First-principles data

Formula; Symmetry; Case; experiment; Method; Remark; Result
InAl5N5Sb; P3m1; +2% biaxial strain in the (0001) plane, other dimensions held; -; PBEsol; -; "mean distance to the nearest neighbour 1.992 Å; shortest distance from Sb to its first shell of neighbours 2.891 Å; longest distance from Sb to its first shell of neighbours 3.535 Å"
C (carbon); Fd-3m; (001) biaxial strain, ε = -2%; unstrained C (diamond, Fd-3m): smallest direct gap 7.3 eV (Γ25'v to Γ15c); LDA (VWN); -; computed smallest direct gap 5.435 eV
rutile zinc(II) fluoride; P4_2/mnm; -; band gap 7.0 eV; GW (G₀W₀@PBE); -; computed smallest direct gap 6.982 eV
BaFeSnTe4; I-4; -; -; PET-OMat-S (machine-learned potential); without LO-TO splitting; top optical phonon 197 cm⁻¹
GeSi2O6; C2; -; -; r2SCAN; doubtful; hole mass (harmonic mean over directions) 3.464 m_e
Hf2CoNi3Si4; C222; +1.5% biaxial strain in the (001) plane, other dimensions held; -; PBE; -; net moment 0.10 μB per atom
YScNb2O8; P2; +0.75% biaxial strain in the (001) plane; -; MACE-MPA-0 (machine-learned potential); -; "energy relative to the unstrained cell 0.995 meV/atom; mean in-plane stress, positive in tension 1.659 GPa"
Ga2AlP3; I-4m2; -; -; GFN1-xTB (tight binding); -; bulk modulus 69 GPa